How well do first-principles methods describe BaS3 (P-421m)?

Density. Calculations give 3.86 g/cm³ with HSE06, 4.06 g/cm³ with HSEsol, 4.099 g/cm³ with PBEsol, 3.85 g/cm³ with r²SCAN, 3.8 g/cm³ with PBE and 3.95 g/cm³ with r²SCAN+rVV10. Measurements give 3.94 g/cm³.

Lattice constant a. Calculations give 6.9 Å with HSE06 and 6.793 Å with PBEsol. In the lab it is 6.871 Å (single crystal, X-ray diffraction).

Lattice constant c. Calculations give 4.1 Å with PBEsol and 4.206 Å with HSE06. Experiment gives 4.168 Å (single crystal, X-ray diffraction).